DFT results

## TcCuAl2 in P4/mmm
r2SCAN results
volume: 13 Å³/atom